Simulation summary

Q: What does r²SCAN+rVV10 give for GaSb4Te7 (space group P-3m1)?
A: The electron occupation of the 4s subshell per gallium atom is 1.5, the centre of gravity of the occupied Ga 4s states with respect to the Fermi energy is -5.27 eV, the electron occupation of the 4p subshell per gallium atom is 1.7, the electron occupation of the 5s subshell per antimony atom is 1.9, the centre of gravity of the occupied Sb 5s states with respect to the Fermi energy is -9.06 eV and the electron occupation of the 5p subshell per antimony atom is 2.8.

Q: What does r²SCAN + spin-orbit coupling give for Li3PaS4 (space group P2/c)?
A: The SOC-induced valence-band spin splitting is 0.00 meV, the spin-splitting coefficient α<sub>VB</sub> is 0.00 eV Å, the spin splitting of the conduction band is 0.00 meV and the spin-splitting coefficient α<sub>CB</sub> is 0.00 eV Å.

Task: estimate the r²SCAN shifted to the HSE06 gap result for NpTlK<sub>2</sub>O<sub>6</sub> (space group Fm-3m, no. 225).
Answer: direct optical absorption coefficient α at λ = 589 nm 0.00 per μm and theoretical maximum power conversion efficiency of a 0.5 μm thick solar cell from direct absorption 1.2 %

Task: estimate the DFT-r2SCAN result for BiInCo<sub>2</sub>Nb<sub>2</sub> (space group I-42d, no. 122).
Answer: G 71.6 GPa, modulus of elasticity in tension 186 GPa, Poisson ratio 0.30, D<sub>calc</sub> 9.70 g/cm³, incompressibility K 156 GPa and universal elastic anisotropy index 0.40

Q: What does DFT-r2SCAN give for CaGa7 (space group C2/m)?
A: The absorption cross section per unit volume of a small sphere in water from 400 to 700 nm is 6.7 μm²/μm³ and the absorption cross section per unit volume of a small sphere in water from 700 to 1350 nm is 2.6 μm²/μm³.

Q: What does r²SCAN+rVV10 give for CoNi<sub>2</sub>Te<sub>3</sub> (space group P2<sub>1</sub>/m, no. 11)?
A: The NN Ni–Te separation is 2.43 Å and the NN Co–Te separation is 2.56 Å.

Q: What does DFT-r2SCAN give for Ba2CeTa2N6 (space group I4/mmm)?
A: The heat of formation is -1.49 eV/atom.

Q: What does DFT-r2SCAN give for Cd<sub>2</sub>OS (space group Cmc2<sub>1</sub>, no. 36)?
A: The electron occupation of the 4d subshell per cadmium atom is 9.9, the mean energy of the filled cadmium 4d states measured from the valence band edge is -7.48 eV, the electron occupation of the 2p subshell per oxygen atom is 5.3, the mean energy of the filled oxygen 2p states measured from the valence band edge is -2.46 eV, the electron occupation of the 3p subshell per sulfur atom is 5.2 and the mean energy of the filled sulfur 3p states measured from the valence band edge is -2.10 eV.